{"compound": "O vacancy close to the SiO2/Al0.25Ga0.75N interface for the two polar orientations of Al0.25Ga0.75N", "system": "5.9 Å into the amorphous SiO2 from interface 1, the metal face, (0001), of Al0.25Ga0.75N against SiO2, total charge 0, reaction: among the atoms of Si-Si + a free H atom, a step that forms Si-H", "method": "HSE06", "remark": "one path at one site in one model; the start was held apart, and is no minimum; not checked against measurements", "initial-state energy vs. neutral site plus a gas-phase H atom [eV]": 0.12}